Computed values

1. BiAlO3 (R3c), under an applied pressure of 5 GPa: GGA-PBEsol c33 264.7 GPa, c44 86.34 GPa, VRH Poisson's ratio 0.264, longitudinal sound velocity vl (polycrystalline) 5.729 km/s, speed of sound (shear waves, polycrystal) 3.242 km/s, Debye temperature from elastic constants 487.9 K